First-principles data

HSE06 run on tetragonal YGaAl2 in P4/mmm, No. 123, Zn_{Al} defect, 1/16 substitution finished: substitutional energy = 0.03 eV
r²SCAN+rVV10 run on Mg2Cd3S4Se in Imm2, Te substituting for S (site 2 of 4), 1 in 20 finished: substitutional energy = 0.89 eV
PBEsol run on Mo2Ir3Rh3 in P-6m2, Cu substituting for Ir, 1 in 9 finished: substitutional energy = 1.06 eV
PET-OMat-S (machine-learned potential) run on Ba2PtZn3Ga4 in P-4m2, Ag substituting for Pt, 1 in 4 finished: substitutional energy = 0.99 eV
r2SCAN run on chalcopyrite CdGeAs2, P_{As} defect, 1/16 substitution finished: substitutional energy = 0.00 eV
r2SCAN run on trigonal CoAl11 in P-3m1, No. 164, Pt_{Co} defect, 1/4 substitution (remark: doubtful) finished: substitutional energy = -1.34 eV
LDA run on cubic Sc3SiC in Pm-3m, No. 221, Al_{Si} defect, 1/7 substitution (remark: doubtful: it includes the strain energy of another functional's geometry) finished: substitutional energy = 0.45 eV
r²SCAN+rVV10 run on Ca3V2O8 in C2/m, Te substituting for Ca (site 2 of 2), 1 in 12 finished: substitutional energy = 7.89 eV